DFT results

| Crystal | Space group | Theory | Formation energy [eV per atom] | observed |
|---|---|---|---|---|
| InMn₇O₁₂ | Im3̄ | DFT-r2SCAN | -1.95 | - |
| Mn₃NiO₈Zn | Cm | DFT-PBE | -1.50 | - |
| ClNa | P6₃/mmc | DFT-PBE | -1.82 | ClNa (Fm-3m): formation enthalpy = -414 kJ/mol (298 K) |
| GeLaLi | P6₃mc | DFT-PBE | -0.67 | - |
| BrHLa | R3̄m | r2SCAN+rVV10 | -1.46 | - |
| BeNiSi₂Y | I4̄m2 | DFT-r2SCAN | -0.72 | - |
| MnN₂Na | I4̄2d | DFT-r2SCAN | -0.30 | - |
| Fe₂Mo₃O₁₂ | Imm2 | r2SCAN+U | -1.83 | Fe2Mo3O12 (P21/c): formation enthalpy = -702 kcal/mol (298 K) |
| Be₂MgSe₃ | Cmc2₁ | r2SCAN+rVV10 | -1.06 | - |
| BaBeSi2Te6 | P1 | DFT-PBEsol | -0.44 | - |
| IrLi₄O₆Zn | Cm | DFT-r2SCAN | -1.61 | - |
| Ruddlesden-Popper Cr₂O₇Sr₃ | - | r2SCAN+U | -2.73 | - |
| TaB3 | R-3m | DFT-r2SCAN | -0.46 | - |
| ordered Ta₀.₅Nb₀.₅N | Imm2 | DFT-r2SCAN | -1.31 | - |
| Fe2Hf3Ta2O13 | Cm | DFT-PBE | -2.70 | - |
| Br₆K₂Mn | Fm3̄m | r2SCAN+U | -1.28 | - |